Formula, System, Functional, Remark, Substitution energy [eV]
chalcopyrite AlAgS2, "point defect Hg_Ag, substitution level 1/8", r²SCAN+SOC, doubtful: it includes the strain energy of another functional's geometry, 1.4